[DFT-PBEsol] Ca3O14Sc3Sn2Ta (No. 150), at 12 GPa: average volume per atom = 12.6 A^3/atom
[DFT-HSE06] In3Ru (No. 136), -1.6% uniaxial strain along [100] (remark: doubtful: the k-points may have missed a band edge, or a crossing of bands): calculated energy gap = 0.57 eV